First-principles data

With r²SCAN, we obtain for cubic Nd₂O₃ a formation energy of -3.6 eV/atom. When Nd2O3 (P-3m1) is measured, the formation enthalpy is -1783 kJ/mol, or -3.696 eV/atom (298 K).

Calculations on ZrPd15Sn4 [P4/mmm] with r²SCAN yield a formation energy of -0.6 eV/atom.

With r²SCAN, we obtain for Sc₂RhCuGa₄ [Amm2] a formation energy of -0.7 eV/atom.

With r²SCAN, we obtain for Ca3Hf3WN8 [R-3m] a formation energy of -1.5 eV/atom.

Calculations on C14H16CoN6O4S2 [P-1] with r²SCAN+rVV10 yield a formation energy of -0.3 eV/atom.

Calculations on K₂NiTiS₄ [C2/c] with r²SCAN+rVV10 yield a formation energy of -1.3 eV/atom.

With r²SCAN+rVV10, we obtain for CeYSe2 [R-3m] a formation energy of -2.1 eV/atom.

Calculations on Ra₂LaCu₂TaO₈ [P4/mmm] with r²SCAN+U yield a formation energy of -2.7 eV/atom.

With r²SCAN, we obtain for Mn₃Co₃Si₂ [R3m] a formation energy of -0.4 eV/atom.

Calculations on Mg₃Cu₂Zn₉ [Immm] with r²SCAN yield a formation energy of -0.1 eV/atom.

With r²SCAN, we obtain for Pt6In2B [Fm-3m] a formation energy of -0.5 eV/atom.

Calculations on DyHoNBr₃ [C2/m] with r²SCAN+rVV10 yield a formation energy of -2.1 eV/atom.

With r²SCAN+rVV10, we obtain for WMoSe3S [P3m1] a formation energy of -0.8 eV/atom.

Calculations on Y₉Ga₅S₂₁ [R3] with r²SCAN yield a formation energy of -1.8 eV/atom.

With r²SCAN, we obtain for La2MgAu4Si3 [P-4m2] a formation energy of -0.7 eV/atom.

With r²SCAN+U, we obtain for SnV₃O₈ [P1] a formation energy of -2.3 eV/atom.

Calculations on K6SrO4 [P63mc] with r²SCAN yield a formation energy of -1.5 eV/atom.

Calculations on MnCl₄ [P2/c] with r²SCAN+U+rVV10 yield a formation energy of -0.9 eV/atom.

Calculations on C₁₀H₁₀ClN₃O₂S [Cc] with r²SCAN+rVV10 yield a formation energy of -0.1 eV/atom.

With r²SCAN, we obtain for Hf₅TaC₄ [C2/m] a formation energy of -0.8 eV/atom.

With r²SCAN+rVV10, we obtain for CsErSiS₄ [P2₁2₁2₁] a formation energy of -1.7 eV/atom.

With r²SCAN, we obtain for Ba₃SrZn₄ [P4/mmm] a formation energy of -0.2 eV/atom.

With r²SCAN, we obtain for Ti₃Cu₂Zn [P2/m] a formation energy of -0.1 eV/atom.

With r²SCAN, we obtain for LiYb2F7 [Cmm2] a formation energy of -3.9 eV/atom.